First-principles data

RuCl2(CO)3(ads) on NH-precovered Ru(0001) with a NH areal density of 7.9 × 10^14 cm⁻², simulation cell of 1.02 nm² in the surface plane
functional: rev-vdW-DF2
remark: this method missed its lab check on clean surfaces; the layer rearranges into a higher form than its reference, and a lower one may exist; an adsorbed state may be short-lived; it may split as it lands
change in adsorption energy from the clean surface (positive if weaker): 1.41 eV

TiO2 [I41/amd], cleavage on the (110) plane, anatase structure, cut between atomic planes 1.34 Å apart, with Ti and O outermost on both sides
functional: r2SCAN+rVV10 on r2SCAN geometries
remark: not checked against measurements
rigid work of separation (both faces together, unrelaxed): 5.17 J/m²
peak traction (in rigid separation, estimated at r2SCAN's peak opening): 34.8 GPa

HfO4Zr [Pc, monoclinic], Ti_Hf–C_O, +2 charge state, polar o-phase, Hf and Zr ordered on alternate (001) planes, O site with O–Hf = 2.04–2.13 Å (×2) and O–Zr = 2.17 Å (×1)
functional: r2SCAN
Bader charge of Zr (one atom 3.7 Å from the defect's centre): 2.68 e
Bader charge of O (one atom 5.0 Å from the defect's centre): -1.33 e

amorphous SnO2, one N2 molecule, at one cell's lowest site, centred 1.36 Å from the nearest atom of the undisturbed glass, closest contact N to O 2.38 Å, at rest
functional: r2SCAN+rVV10
remark: a learned potential made the glass; bonds of the glass change; for the intact gas, which may also react with the glass
harmonic wavenumber of the guest with the glass held still (highest mode): 2450 cm-1
harmonic wavenumber of the guest with the glass held still (2nd highest mode): 350 cm-1
harmonic wavenumber of the guest with the glass held still (3rd highest mode): 280 cm-1
harmonic wavenumber of the guest with the glass held still (4th highest mode): 240 cm-1
harmonic wavenumber of the guest with the glass held still (5th highest mode): 170 cm-1
harmonic wavenumber of the guest with the glass held still (6th highest mode): 120 cm-1